DFT results

Ru(0001), with a quarter layer of O in hcp hollows (2×2), Si atom (in Cl4Si2; bonded to 2 Cl and Si, and to 2 Ru of the surface) of reacted Si2Cl6 (split into Cl4Si2 (on O and Ru) and 2 × Cl (on Ru)), coverage 0.99 per nm²; RPBE ΔSCF on r2SCAN+rVV10 geometries (remark: its lab check passed, but had no case like this; other products may be lower); BE(Si 2p3/2) relative to the Fermi edge with single-line experimental calibration: 100.59 eV
clean (100) surface of TiN, reaction [C2H2N3]* + Ru(tmm)(CO)3 → [C2H2N3]Ru(tmm)(CO)2* + CO (Ru(tmm)(CO)3 = tricarbonyl(trimethylenemethane)ruthenium) at a full inhibitor layer of 1,2,4-triazole (bound by triazole → C2H2N3* + ½ H2; 5.6 per nm²), less one molecule per cell,, cell footprint 1.78 nm², gas pressure set to 10 Pa; transition-state theory on rev-vdW-DF2//r2SCAN+rVV10 (remark: not checked against measurements; its electronic state is in doubt; with estimated vibrations); log10 of the net rate per site in s⁻¹ at 150 °C, ignoring competing reactions: -11.8; log10 of the net rate per site in s⁻¹ at 250 °C, ignoring competing reactions: -10.0; log10 of the net rate per site in s⁻¹ at 350 °C, ignoring competing reactions: -8.7
the Ti adatom on Si-terminated C54 TiSi2(111), ideal cut, with a the shortest axis and c the longest; RPBE (remark: the same calculation in r2SCAN missed its lab check on pure metals' adatoms; a lower path may exist; uses lower magnetic states in which it wasn't relaxed; another, rearranged cut of this plane is lower; the path runs obliquely to this direction); migration energy along [-110]: 1.55 eV; Q<sub>∥</sub> (E<sub>f</sub> + E<sub>m</sub>) for diffusion parallel to [-110], stoichiometric crystal at 300 °C: 2.80 eV; E<sub>m⊥</sub>, migration barrier perpendicular to the [-110] direction: 1.55 eV; ΔE<sub>f</sub> + ΔE<sub>m</sub> for diffusive transport perpendicular to [-110], stoichiometric crystal at 300 °C: 2.80 eV
freestanding (100)-oriented tetragonal ZrO<sub>2</sub> (P42/nmc) thin film with a thickness of 8 cation layers, Miller indices referred to a 3.6 × 3.6 × 5.2 Å cell, 3 HCl adsorbed per 37 Å² surface cell on each side; one-shot HSE06 on r2SCAN+rVV10 orbitals and geometries (remark: not checked against measurements; some molecules are loosely bound and turn easily; sensitive to the arrangement of H; the k-mesh can miss a band edge); E<sub>vac</sub> − E<sub>VBM</sub> averaged over both surfaces: 8.52 eV; E<sub>ea</sub> averaged over the two sides: 3.36 eV; calculated VBM–CBM gap (counting any surface states): 5.2 eV